formula, symmetry, observed, method, remark, result
tetragonal SnZn2S2Cl4, "P-4m2, #115", -, HSE06, -, calculated E_g^dir 2.96 eV; calculated band gap including spin-orbit coupling 2.73 eV
monoclinic As2Te3 (arsenic telluride), "P21/c, #14", band gap = 1.0 eV, HSE06, -, calculated E_g^dir 1.29 eV
rhombohedral Pt9Rb10S14, "R3m, #160", -, HSE06, -, calculated E_g^dir 2.10 eV
rhombohedral Al3InZnAs4Se, "R3m, #160", -, HSE06, -, calculated E_g^dir 1.66 eV
hexagonal CdPrRbS3, "P63mc, #186", -, HSE06, 4f levels left out, calculated E_g^dir 3.01 eV; calculated band gap including spin-orbit coupling 2.97 eV
orthorhombic BAsO3, "P212121, #19", -, HSE06+D3, -, calculated E_g^dir 5.38 eV; density 3.48 g/cm^3; decomposition energy ΔE_d (compound minus competing phases) 30 meV atom⁻¹
hexagonal GST, -, optical gap = 0.5 eV (hexagonal), HSE06, -, calculated E_g^dir 0.43 eV
orthorhombic GaSiAs, "P212121, #19", -, r²SCANh, -, calculated E_g^dir 1.26 eV; calculated band gap including spin-orbit coupling 1.07 eV; density 4.76 g/cm^3; decomposition energy ΔE_d (compound minus competing phases) 294 meV atom⁻¹
orthorhombic ordered Mg0.5Cd0.5Sb2, "F222, #22", -, HSE06, -, calculated E_g^dir 1.28 eV
hexagonal MoZnN2, "P63/mmc, #194", -, r2SCAN, -, calculated E_g^dir 1.73 eV
triclinic IrRh3S6, "P-1, #2", -, HSE06, -, calculated E_g^dir 1.22 eV
rhombohedral Tl6MgCs6Ge6, "R-3, #148", -, HSE06, -, calculated E_g^dir 1.22 eV; calculated band gap including spin-orbit coupling 1.19 eV
tetragonal Hg2Si3S8, "P-4, #81", -, HSE06, -, calculated E_g^dir 3.07 eV; calculated band gap including spin-orbit coupling 3.07 eV
2H-TaLiSe2, "P63/mmc, #194", -, HSE06, -, calculated E_g^dir 1.93 eV; density 8.03 g/cm^3; decomposition energy ΔE_d (compound minus competing phases) 47 meV atom⁻¹
Sr3Lu4O9, P2/m, -, r²SCAN0, -, calculated E_g^dir 5.43 eV; density 6.34 g/cm^3; decomposition energy ΔE_d (compound minus competing phases) 182 meV atom⁻¹
tetragonal BeZn2MgS4, "I-42m, #121", -, HSE06, -, calculated E_g^dir 4.23 eV